SrMgAu2Ge2 [P-3m1, #164] / SCAN / volume per atom: 20.6 Å³/atom